Calculations on Ca4Ag2AuIn in R-3m with r2SCAN yield a Fermi-level DOS including spin-orbit effects of 0.45 per eV per atom.
Calculations on TiWCo4 in F-43m with r2SCAN yield a Fermi-level DOS including spin-orbit effects of 0.55 per eV per atom and a cohesive energy with SOC of 5.15 eV per atom.
Calculations on Pd8Cu2Bi in C2/m with r2SCAN yield a Fermi-level DOS including spin-orbit effects of 0.59 per eV per atom.
With r2SCAN, we obtain for WRu2P in P4/mmm a Fermi-level DOS including spin-orbit effects of 0.40 per eV per atom and a cohesive energy with SOC of 6.02 eV per atom.
With r2SCAN, we obtain for Hf4ZrMnSb2 in I4/mcm a Fermi-level DOS including spin-orbit effects of 0.71 per eV per atom.
Calculations on MnRuIr2 in P4/mmm with r2SCAN yield a Fermi-level DOS including spin-orbit effects of 0.82 per eV per atom and a cohesive energy with SOC of 5.70 eV per atom.
Calculations on Nb4SnB2S in P-6m2 with r2SCAN yield a Fermi-level DOS including spin-orbit effects of 0.37 per eV per atom.
Calculations on Hf2Nb2Rh in I4/mmm with r2SCAN yield a Fermi-level DOS including spin-orbit effects of 0.95 per eV per atom and a cohesive energy with SOC of 6.41 eV per atom.
With r2SCAN, we obtain for Au5Sb in P-62m a Fermi-level DOS including spin-orbit effects of 0.29 per eV per atom.
With r2SCAN, we obtain for TaPd15Sn4 in P4/mmm a Fermi-level DOS including spin-orbit effects of 0.14 per eV per atom.
Calculations on Ca2Au3Ga4Ge in P-4m2 with r2SCAN yield a Fermi-level DOS including spin-orbit effects of 0.36 per eV per atom.
With r2SCAN, we obtain for V2PtSi2 in P4/mbm a Fermi-level DOS including spin-orbit effects of 0.15 per eV per atom and a cohesive energy with SOC of 5.37 eV per atom.